First-principles data

Ag$_{2}$CuAl$_{2}$ in Immm; LDA; N(E) within ~0.4 eV of E$_{F}$: 0.310 states/eV per atom
CuCo2S4 in Fd-3m, P substituting for S, 12.5% P; RPBE; N(E) within ~0.4 eV of E$_{F}$: 0.541 states/eV per atom
Li$_{2}$IrIn in F-43m; PBEsol; N(E) within ~0.4 eV of E$_{F}$: 0.320 states/eV per atom
Pd$_{2}$PtAu$_{2}$Ag in Amm2; TPSS; N(E) within ~0.4 eV of E$_{F}$: 0.573 states/eV per atom